Simulation summary

Compound; Symmetry; Theory; DOS near E_F (about ±0.2 eV) [states/eV per atom]; Highest spin moment of any atom [μB]
hexagonal ReZrS2Te2; P-6m2; GGA-PBE; 0.904; 0.000